Simulation summary

isobutane adsorbed on hydroxylated α-Al2O3(0001), with 15.3 bridging OH per nm², coverage 0.73 per nm², intact by HSE06-D3//r2SCAN+rVV10 (remark: not checked against measurements) → electronic adsorption energy ΔE_ads, exothermic negative -0.42 eV
Hf(NEtMe)4 adsorbed on α-cristobalite SiO2(101) with 4.9 Si-CH3 per nm², undissociated, 0.61 molecules/nm² by r2SCAN+rVV10 (remark: not checked against measurements) → electronic adsorption energy ΔE_ads, exothermic negative -0.66 eV
C2H2(ads) on θ-CuAl2(001) (Al-term., 13.7 O/nm² preadsorbed), supercell area of 1.46 nm² by optB88-vdW//rev-vdW-DF2 (remark: the same calculation in rev-vdW-DF2 missed its lab check on clean surfaces; the surface itself rearranges; the layer rearranges into a lower form than its reference; an adsorbed state may be short-lived; the layer has a lower arrangement that the search missed; may include a further rebuilding of the surface) → adsorbate binding energy (negative = attractive) -1.41 eV, coverage-induced change in adsorption energy from the clean surface (positive if weaker) 0.84 eV
SiClF3 adsorbed on Si-terminated Mo5Si3(110) by r2SCAN+rVV10//rev-vdW-DF2 (remark: the same calculation in rev-vdW-DF2 missed its lab check) → adsorbate binding energy (negative = attractive) -0.31 eV, formation energy referenced to gas-phase HF, SiH4, HCl and H2 -5.28 eV
TiBr4 on Si(100)-(2×1) with each dimer atom capped by a single Cl, undissociated, 0.85 molecules/nm² by r2SCAN+rVV10 (remark: not checked against measurements) → electronic adsorption energy ΔE_ads, exothermic negative -0.35 eV
N2H4 adsorbed on the Rh(211) surface by rev-vdW-DF2 (remark: this method missed its lab check) → adsorbate binding energy (negative = attractive) -1.78 eV, formation energy relative to NH3(g) and H2(g) 0.11 eV
HNMe2 adsorbed on Ge(100)-(2×1), with one Cl on each dimer atom, undissociated, 0.78 molecules/nm² by ωB97M-V//r2SCAN+rVV10 (remark: not checked against measurements) → electronic adsorption energy ΔE_ads, exothermic negative -0.60 eV
SiF4 adsorbed on Si-terminated C49-TiSi2(021) (axes a < c < b) by optB88-vdW//rev-vdW-DF2 (remark: the same calculation in rev-vdW-DF2 missed its lab check) → adsorbate binding energy (negative = attractive) -0.26 eV, formation energy E_f with respect to gaseous HF, SiH4 and H2 -5.62 eV